B2GP-PLYP-D3(BJ)//ωB97X-D3(BJ) gives the gas-phase dissociative electron attachment e⁻ + GeMe3(SiCl3) → GeMe3⁻ + SiCl3 (remark: not checked against measurements) an E_th (thermochemical, 0 K) of 2.24 eV.

r2SCAN-D4//ωB97X-D3(BJ) predicts that electron-impact dissociative attachment of TaF2Cl3 gas forming TaF2Cl2 and Cl⁻ (remark: not checked against measurements) has an E_th (thermochemical, 0 K) of 0.58 eV.

PBE0-D3(BJ)//ωB97X-D3(BJ) gives the gas-phase electron-impact dissociative ionization e + MgF(OH) → MgF⁺ + OH + 2e (remark: not checked against measurements) an E_th (thermochemical, 0 K) of 12.35 eV.

B2GP-PLYP-D3(BJ)//ωB97X-D3(BJ) predicts that the gas-phase dissociative ionization e⁻ + Al(C5Me5)Me2 → Al(C5Me5)Me + CH3⁺ + 2 e⁻ (remark: not checked against measurements) has an E_th (thermochemical, 0 K) of 12.99 eV.

ωB97M-V//ωB97X-D3(BJ) gives electron-impact dissociative attachment of Mg(CF3)Cl gas forming Mg(CF3) and Cl⁻ (remark: not checked against measurements) an E_th (thermochemical, 0 K) of 1.20 eV.

B2GP-PLYP-D3(BJ)//ωB97X-D3(BJ) predicts that the gas-phase ion-pair formation e⁻ + SiH2(NCMe) → SiH2⁻ + MeCN⁺ + e⁻ (NCMe: acetonitrile) (remark: not checked against measurements) has an E_th (thermochemical, 0 K) of 11.94 eV.

B2GP-PLYP-D3(BJ)//ωB97X-D3(BJ) predicts that the gas-phase ion-pair formation e⁻ + GeCl2(thf) → GeCl(thf)⁺ + Cl⁻ + e⁻ (thf: tetrahydrofuran) (remark: not checked against measurements) has an E_th (thermochemical, 0 K) of 6.46 eV.

PBE0-D3(BJ)//ωB97X-D3(BJ) predicts that the gas-phase dissociative ionization e⁻ + GeCl2I2 → GeCl2I + I⁺ + 2 e⁻ (remark: not checked against measurements) has an E_th (thermochemical, 0 K) of 12.78 eV.

PBE0-D3(BJ)//ωB97X-D3(BJ) predicts that the gas-phase dissociative electron attachment e⁻ + InMe2(NCO) → InMe2⁻ + NCO (remark: not checked against measurements) has an E_th (thermochemical, 0 K) of 2.95 eV.

CCSD(T)//ωB97X-D3(BJ) predicts that the gas-phase dissociative ionization e⁻ + Ir(O)H → IrH + O⁺ + 2 e⁻ (remark: not checked against measurements; some of this molecule's thresholds have a large triples correction) has an E_th (thermochemical, 0 K) of 18.21 eV.

r2SCAN-D4//ωB97X-D3(BJ) gives electron-impact dissociative attachment of FeI3 gas forming FeI2 and I⁻ (remark: not checked against measurements) an E_th (thermochemical, 0 K) of -1.09 eV.

ωB97M-V//ωB97X-D3(BJ) predicts that the gas-phase ion-pair formation e⁻ + TaEt → Ta⁺ + C2H5⁻ + e⁻ (remark: not checked against measurements; an atom's spin-orbit lowering may be too small) has an E_th (thermochemical, 0 K) of 10.21 eV.